DFT results

1. isolated slab with 6 metal-atom layers built from bulk antipolar Pbca Hf0.5Zr0.5O2 in the (001) orientation, indexed on a 10.0 × 5.2 × 5.1 Å cell, Hf and Zr in alternate planes, in-plane lattice relaxed, with areas as cut, bare: LDA on r2SCAN+rVV10 geometries (remark: not checked against measurements) surface energy per unit area (mean of both faces) 2.00 J/m², ΔE vs. bulk monoclinic (P21/c) 573.2 meV per cation, E(parent bulk) − E(monoclinic P21/c bulk) 27.2 meV per cation, magnitude of the vacuum potential step across the slab 0.00 eV
2. vacuum-separated HfO2 (001) slab containing 6 cation planes and constructed from the tetragonal structure (space group P42/nmc), top and bottom surfaces each with 2 additional O bonded as peroxide per 25 Å² in-plane cell, indices in the 3.6 × 3.6 × 5.2 Å basis: PBEsol on r2SCAN+rVV10 geometries (remark: not checked against measurements; it may have no barrier to the lower form; only metastable) surface energy per unit area (mean of both faces, relative to the crystal and free O2 at 0 K) 1.73 J/m², E_form from bulk monoclinic P21/c and free molecular O2 at 0 K 591.4 meV per cation, reaction energy per O added to the bare film as a peroxide from O2 (negative if favourable) 0.224 eV, magnitude of the vacuum potential step across the slab 1.42 eV
3. unsupported 6-cation-layer ZrO2 (010) slab cleaved from the monoclinic P21/c phase, 27 Å² surface cell with 2 O chemisorbed on each side of the slab in a peroxide configuration: r2SCAN+rVV10 (remark: not checked against measurements) surface energy per unit area (mean of both faces, relative to the crystal and free O2 at 0 K) 1.52 J/m², E_form from bulk monoclinic P21/c and free molecular O2 at 0 K 423.7 meV per cation, reaction energy per O added to the bare film as a peroxide from O2 (negative if favourable) -0.069 eV, magnitude of the vacuum potential step across the slab 0.01 eV, ΔIP vs. bare film (bulk VBM reference, mean of both surfaces) 0.13 eV
4. free-standing brookite TiO2(001) slab with 6 cation layers, planes indexed using lattice constants 9.2, 5.4, 5.1 Å, after adsorption of 5 HF on each face of the 50 Å² cell: one-shot HSE06 on r2SCAN+rVV10 orbitals and geometries (remark: not checked against measurements) surface energy per unit area (mean of both faces, relative to the crystal and free HF at 0 K) -1.02 J/m², adsorption energy per HF relative to the bare film (negative if favorable) -1.222 eV
5. freestanding Ga2O3 membrane with (100) faces and 6 cation layers, taken from the β polymorph (C2/m), indexed with a = 12.2 Å, b = 3.0 Å, c = 5.8 Å, (2×1) slab, each surface with 4 adsorbed H2O per 35 Å²: PBEsol on r2SCAN+rVV10 geometries (remark: the same calculation in r2SCAN+rVV10 missed its lab check) surface energy per unit area (mean of both faces, relative to the crystal and free H2O at 0 K) -0.72 J/m², adsorption energy per H2O relative to the bare film (negative if favorable) -0.725 eV